amorphous HfO2 with 6.7 OH per nm², reaction HfCl4 → HfCl3* + Cl* at a full inhibitor layer of benzotriazole (bound by benzotriazole + OH* → C6H4N3* + H2O; 4.2 per nm²), less one molecule per cell,, 1.19 nm² cell | rev-vdW-DF2//r2SCAN+rVV10 (remark: not checked against measurements; one patch of a glass that a learned potential made; other bonds change too) | ΔE_rxn (separated reactants → adsorbed products) -0.94 eV